- substitutional Ag on the Ti site in amorphous Ti47N33O20, site-averaged: PBEsol on r2SCAN geometries (remark: not checked against measurements; a learned potential made the glass; some hops don't start from their lowest state; some hops differ from the host atom's; only 2 sites gave a value; sites were chosen for an easy hop of the host's atom) vacancy-hop activation energy relative to Ti self-diffusion (migration barrier difference minus binding energy) -0.52 eV
- amorphous Si3N4 with 4.3 NH2 and 4.3 NH per 100 Å² of surface, reaction N-[C3H7Cl2Si]* + Hf(NMe2)4 → N-Hf(NMe2)3* + [C3H7Cl2Si]NMe2 (Hf(NMe2)4 = tetrakis(dimethylamido)hafnium) at a full inhibitor layer of trichloro(propyl)silane (bound by Si(nPr)Cl3 + H* → SiC3H7Cl2* + HCl; 2.6 per nm²), 1.16 nm² periodic slab model: optB88-vdW//r2SCAN+rVV10 (remark: not checked against measurements; from a constrained structure, not a true saddle; its edge-sharing tetrahedra may be unusually reactive; one patch of a glass that a learned potential made; the slab has a lower form) transition-state energy relative to the separated reactants 4.55 eV, activation energy from the adsorbed state 5.63 eV
- Ir grown on Ir(111) by thermal ALD from alternating exposures to (MeCp)Ir(cod) and H2O2, doses: 10 Pa for 2 s then 100 Pa for 10 s, with 5 s purges, cod: 1,5-cyclooctadiene: a mean-field microkinetic model on RPBE//rev-vdW-DF2 (worse than guessing on published processes) (remark: this model missed its lab check; the model has no sink for the precursor's carbon, so any that stays limits growth; etching; that may be false, as this functional puts deposition too far uphill; etching may be this functional's error) net areal density of Ir atoms added per cycle at 100 °C -0.36 atoms/nm², net areal density of Ir atoms added per cycle at 200 °C -8.8 atoms/nm², net areal density of Ir atoms added per cycle at 300 °C -62 atoms/nm², net areal density of Ir atoms added per cycle at 400 °C -220 atoms/nm²
- cubic TiN [Fm-3m], (375)-oriented surface, unreconstructed, vicinal to N-ended (111), lowest-energy edge termination in PBEsol at midway chemical potentials, whose least coordinated atom is N with 3 neighbours, with 1 fewer N atom per period than the crystal and its terraces would have: PBEsol (remark: not checked against measurements) surface energy per unit area (chemical potentials midway between the pure elements' limits) 3.0 J m-2
- the reaction CH3C(C)C(CH2)O* → CH3C(C)C(CH)O* + H* on Ru(0001): harmonic transition-state theory on optB88-vdW//rev-vdW-DF2 (remark: the same calculation in rev-vdW-DF2 missed its lab check on barriers) log10(k1/s⁻¹), forward step, T = 200 °C 5.6, log10(k1/s⁻¹), forward step, T = 300 °C 6.9, log10(k1/s⁻¹), forward step, T = 400 °C 7.9, log10 of the backward rate constant in site⁻¹ s⁻¹ at 300 °C and unit coverages 6.2
- Zn substituting for Li at a (11-20)-oriented 180° domain wall in R3c LiNbO3, Y wall, defect charge +1, fractional position (0.25, 0.25, 0.25) in the non-polar parent's rhombohedral cell, areal density one defect per 82 Å²: LDA on r2SCAN+rVV10 geometries (remark: not checked against measurements) domain-wall propagation barrier in the absence of the defect, at equal wall area 0.141 eV
- third transition state in the aqueous cleavage of the Ge-O bond of Ge(OH)F2-OGe(OH)3 (a cluster model of GeO2) by water, 3 further explicit waters, in pure water, associative path; at this point: H transfer: B3LYP-D4/C-PCM r(Ge–O_leaving) 1.856 Å, imag. freq. (abs. value) 530 cm-1
- polar orthorhombic (Pca21) Hf0.5Zr0.5O2 with Gd on 6.25% of the cation sites and compensating vacancies on 1.56% of the O sites, (001) film, +3% biaxial strain, Hf15Zr15Gd2O63 SQS cell, homogeneous polarization switching via Pbcm with O crossing the cation planes: PBEsol (remark: not checked against measurements) transition-state energy for polarization switching, relative to the initial polar state 155.3 meV per formula unit, energy offset of the reversed-polarization state from the starting state, without dopant migration 5.5 meV per formula unit, Ps along c (ΔP/2) 71.4 μC cm⁻²
- In-Ga-O in the amorphous phase (In:Ga at. ratio 1:2), Ga atom (bonded to 4 O; 3.20 Å from the defect) at interstitial H (charge -1; as H on metal; nearest metals Ga at 1.5 Å, In at 3.0 Å, In at 3.0 Å, Ga at 3.1 Å and Ga at 3.2 Å): r2SCAN (remark: not checked against measurements; a learned potential made the glass; usually not the lowest form at this charge; without the cell's charged background, about 0.2 eV higher per unit of positive charge; with the core hole its sign may differ) initial-state chemical shift of the Ga 1s binding energy from its mean in the defect-free film 0.26 eV, Ga 1s binding energy shift without final-state effects, relative to the same atom in the absence of the defect 0.01 eV
- the reaction CFC(O)O* → CC(O)O* + F* on Rh(211): r2SCAN+rVV10//rev-vdW-DF2 (remark: not checked against measurements; the slab's lower magnetic state isn't used) ΔrE for separately adsorbed species -1.16 eV
- free-standing (110) slab of polar orthorhombic (Pca21) ZrO2 with 8 cation layers, c as the polar axis, uptake of 3 HF per surface in a 37 Å² cell: r2SCAN+rVV10 (remark: not checked against measurements) average Bader charge per cation in cation layer 1 from each surface, both sides averaged 2.74 e, average Bader charge per cation in cation layer 2 from each surface, both sides averaged 2.69 e, average Bader charge per cation in cation layer 3 from each surface, both sides averaged 2.68 e, average Bader charge per cation in cation layer 4 from each surface, both sides averaged 2.68 e
- breakup of the free negative ion SiFClBr2⁻ into SiFClBr⁻ and Br fragments: ωB97M-V//ωB97X-D3(BJ) (remark: not checked against measurements) 0 K dissociation energy 1.95 eV
- gaseous tris(dimethylamido)(isopropyl)tin (Sn(iPr)(NMe2)3), C atom (bonded to H, 2 C and Sn), isolated molecule: PBEsol ΔSCF on r2SCAN+rVV10 geometries C 1s CEBE (vs. vacuum, calibrated to one measured line) 290.08 eV, EB(C 1s) − EB(C 1s of C bonded to 4 H in gas-phase CH4) -0.76 eV
- an isolated pair of neutral Kr and Bi atoms, lowest electronic state found, relative to the separate atoms: scalar-relativistic ωB97M-V (remark: not checked against measurements; lacks spin-orbit coupling, which matters here) energy relative to the separated atoms at R = 3 Å 0.534 eV, energy relative to the separated atoms at R = 3.25 Å 0.231 eV, energy relative to the separated atoms at R = 3.5 Å 0.089 eV, energy relative to the separated atoms at R = 3.75 Å 0.027 eV
- alpha-Al2O3 [R-3c], Fe on Al's site, charge +1, spin 1, about C1 symmetry, nucleus: O with 1 Fe at 1.84 Å and 3 Al at 1.90 to 2.05 Å, 1.84 Å from the atom with the most spin: HSE06 isotropic ¹⁷O hyperfine constant A_iso -1.78 MHz, axial component of the ¹⁷O hyperfine tensor, (A∥ − A_iso)/2 5.54 MHz, ¹⁷O quadrupole coupling constant -5.01 MHz, η 0.48, site spin magnetisation (Voronoi-cell integration) 0.028 electrons, net p-electron spin within the atom's projector augmented-wave sphere 0.017 electrons
- orthorhombic Pca2_1 Hf0.5Zr0.5O2 with La and Ga on 3.12% and 3.12% of the cation sites and compensating V_O on 1.56% of the O sites, zero pressure, one Hf15Zr15LaGaO63 SQS: r2SCAN+rVV10 (remark: not checked against measurements) mean optical dielectric constant 4.88
- amorphous In-Ga-Zn oxide (In:Ga:Zn = 2:1:2), In atom (bonded to 4 O; to 5 O without the defect; 3.64 Å from the defect) at interstitial H (charge -1; as H on metal; nearest metals In at 1.8 Å, Zn at 1.8 Å, In at 3.0 Å, Zn at 3.1 Å and Zn at 3.2 Å): LAK on r2SCAN geometries (remark: such values missed their lab check, which had only other elements; a learned potential made the glass; usually not the lowest form at this charge) ¹¹⁵In quadrupole coupling C_Q (eQV_zz/h) 193 MHz
- SiCl4 adsorbed on diamond(111), with one H on each top C atom, coverage 1.14 per nm², intact: RPA+rSE@PBEsol//r2SCAN+rVV10 (remark: not checked against measurements) adsorbate binding energy Eb (more negative = stronger binding) -0.31 eV
- bare (001) surface of C54-TiSi2, C atom (bonded to 3 H and N; one of 2 alike) of intact adsorbed SiMe3(NMe2), areal coverage of 0.64 per square nanometer: RPBE ΔSCF on r2SCAN+rVV10 geometries (remark: not checked against measurements; the thin slab distorts; the surface is metastable, as it has a lower form; a bond of the surface opens) C 1s core-level shift vs. C bound to 3 H and N in gas-phase DMATMS after adding the work function of the adsorbate-free surface -1.22 eV
- densified a-SiO2, reaction Si-O + H2O → Si-OH + H-O of one molecule with one Si-O bond, initial state with the molecule next to one representative site: d(Si–O) = 1.62 Å, ∠Si–O–Si = 137°, attacked Si neighbors 4 O, leaving O neighbors 2 Si: r2SCAN+rVV10 (remark: the glass is a bond-switching model; other bonds change too) atoms-in-molecules (AIM) charge on the Si undergoing attack 3.27 e, Bader charge q(O) of the leaving atom -1.63 e, net atomic charge of the molecule's O from Bader analysis -1.42 e, Bader charge of the transferred hydrogen 0.68 e
- uncovered, distorted (100) face of TaN in its cubic phase, As atom (in AsH2; bonded to 2 H, and to 2 Ta of the surface) of reacted AsH3 (split into AsH2 (on Ta) and H (on Ta)), areal coverage of 0.65 per square nanometer: r2SCAN ΔSCF on r2SCAN+rVV10 geometries (remark: not checked against measurements; the thin slab distorts; the surface is metastable, as it has a lower form; the slab is probably too thin, so it may be 0.4 eV off; other products may be lower) arsenic 3d5/2 core-electron binding energy shift (ΔCEBE) from As bonded to 3 H in gaseous AsH3, after addition of the work function of the surface without adsorbate -3.82 eV, initial-state contribution to ΔCEBE(As 3d5/2) w.r.t. As bonded to 3 H in an isolated AsH3 molecule, with the work function φ of the adsorbate-free slab added -0.53 eV, relaxation contribution to the As 3d5/2 chemical shift relative to As bonded to 3 H in the free AsH3 molecule, after addition of the adsorbate-free substrate's work function -3.29 eV
- the gas-phase reaction SnMe3(OMe) → SnMe3 + OMe: a collision-limit estimate on ωB97M(2)//PBE0-D3(BJ) (remark: not checked against measurements) log10 k∞ (s⁻¹), upper bound, 200 °C -20.0, log10 k∞ (s⁻¹), upper bound, 300 °C -13.3, log10 k∞ (s⁻¹), upper bound, 400 °C -8.6
- cubic Al [Fm-3m], interstitial N-N pair, 108-site supercell, N–N distance 2.55 Å, 2 shared host neighbors, each N coordinated by 4 Al: PBEsol on rescaled r2SCAN geometries (remark: not checked against measurements; takes r2SCAN's k-mesh correction, which is too large for this functional; the interaction reaches far, so further shells and periodic images may matter) Eb (positive if bound) -0.328 eV
- gas-phase reaction BCl2(SMe) → BCl2 + SMe: a collision-limit estimate on CCSD(T)//PBE0-D3(BJ) (remark: not checked against measurements) log10 k∞ (s⁻¹), upper bound, 200 °C -28.5, log10 k∞ (s⁻¹), upper bound, 300 °C -20.3, log10 k∞ (s⁻¹), upper bound, 400 °C -14.5